1. α-cristobalite SiO2(101) slab bearing 4.9 single silanols (≡Si-OH) per square nanometer of surface, band of the skeletal bend at CH bonded to two C and Hf (mixed with the skeletal bend at Hf bonded to five C, two N and O; bend of CH bonded to two C and Hf; the higher in wavenumber of 2 such; 2 modes per cell) at the reacting site before the step O-Hf(C5H5)(NMe2)2* → O-HfH(C5H5)(NMe2)* + MeN=CH2 (earlier: HfCp(NMe2)3 binds at O-H and loses NMe2 as HNMe2), cell area 1.6 nm²: r²SCAN+rVV10 relative contribution of the named vibration to the band 56 %